Calculated properties

Compound  Space group  Theory  Maximum local moment m_max [Bohr magnetons]  Saturation magnetisation μ_0M_s [T]  Energetic preference for ferromagnetism over the lowest-lying alternative ordering [meV per magnetic atom]
H6K2MnRe  #225  r2SCAN  3.89  0.00  -58
CrKMnTe2  #119  r2SCAN+rVV10  4.13  0.00  -459